reactant complex of the gas-phase abstraction Rh(C2H4)2(acac) + F → Rh(CH3C(O)CHC(CH2)O)(C2H4)2 + HF, doublet; acac: acetylacetonate; ωB97M-V//ωB97X-D3(BJ) (remark: not checked against measurements); enthalpy relative to the separated reactants at 298 K -229.0 kJ/mol